compound; space group; system; method; remark; total energy with respect to the ferromagnetically initialised solution [meV per Co atom]
orthorhombic Co₂Si; -; no spin; r2SCAN+rVV10; doubtful: it includes the strain energy of another functional's geometry; 65.40
CoH₃Zr; Cmcm; spins alternating (001) planes; LDA (VWN); doubtful: it includes the strain energy of another functional's geometry; -0.94